First-principles data

hexagonal yttrium mononitride (space group P63/mmc), N-site Si (Si_N), 1 of 24 replaced / DFT-LDA (remark: doubtful: the moment doesn't fit the electron count, so bands are partly filled on this k-mesh) / net spin magnetisation per cell: 0.749 μ_B / largest atomic spin magnetic moment: 0.153 μ_B
(001)-oriented CsGaS2-mC16 surface, 8.3 Å thin film / DFT (PBE) / surface formation energy: 0.36 J/m2
hexagonal Ta4NbN5 (space group P-6m2), neutral Ta-site vacancy (V_Ta) (site 1 of 2), 40-atom host supercell, chemical potentials taken from the elemental phases / DFT (PBEsol) / defect formation enthalpy ΔH_f: 3.94 eV
trigonal Pd6GeSi2 (space group P31m), neutral Pd-site vacancy (V_Pd) (11-fold site), 27-atom host supercell, chemical potentials taken from the elemental phases / r2SCAN meta-GGA / defect formation enthalpy ΔH_f: 1.43 eV
(110)-oriented orthorhombic ScVGe4 surface (space group F222), 8.8 Å thin film / DFT (PBE) / average nearest-neighbour interatomic distance: 2.575 Å / vertical distance between the film's topmost and bottommost nuclei: 8.032 Å / shortest interatomic distance: 2.510 Å
monoclinic TaNbO5 (space group Pm), neutral O-site vacancy (V_O) (site 1 of 5), 28-atom host supercell, chemical potentials taken from the elemental phases / DFT (PBE) / defect formation enthalpy ΔH_f: 4.73 eV
trigonal In2GaAs2Sb (space group P3m1), Ga-site Hg (Hg_Ga), 1 of 4 replaced / PET-OMAD-S (machine-learned potential) / energy of substitution: 0.74 eV
lanarkite (Pb2SO5) / DFT (PBE) / ΔH_f: -1.39 eV/atom [measured: formation enthalpy -280 kcal/mol (298 K)]
(11-20)-oriented rhombohedral Al2PAs surface (space group R3m), 5.9 Å thin film / DFT (PBEsol) / E_vac − E_VBM: 5.47 eV
(11-20)-oriented rhombohedral zinc silicon nitride surface (space group R-3m), 8.5 Å thin film / HSE06@PBE / theoretical minimum direct energy gap: 2.498 eV
monoclinic VSn2S6 (space group C2/m), 2D form, 1L / r2SCAN+rVV10 / density of states N(E) averaged over approximately E_F ± 0.2 eV: 0.111 states/eV per atom / spin polarisation of the electronic states near the Fermi level: 96.95 % / largest atomic spin magnetic moment: 1.120 μ_B
trigonal rubidium hexafluorostannate(IV) (space group P-3m1), (10-10) slab, 16.1 Å thin film / HSE06@PBE / theoretical E_g: 7.56 eV
hcp Li (space group P63/mmc), (0001) surface, 10.2 Å film / PET-MAD-S 1.6 (machine-learned potential) / surface formation energy: 0.51 J/m2
trigonal MgZn5S3Te3 (space group P31m) / r2SCAN meta-GGA (remark: doubtful) / ε_∞ (isotropic average): 6.279 / long-wavelength index of refraction (isotropic average): 2.506
(100)-oriented ε-Au3In surface, 9.6 Å thin film / PBE+D3(BJ) (remark: doubtful: it includes the strain energy of another functional's geometry) / surface formation energy: 1.21 J/m2
(010)-oriented orthorhombic WMoC surface (space group Pna21), 9.1 Å thin film / DFT (PBE) / average nearest-neighbour interatomic distance: 2.080 Å / vertical distance between the film's topmost and bottommost nuclei: 7.711 Å / shortest interatomic distance: 2.029 Å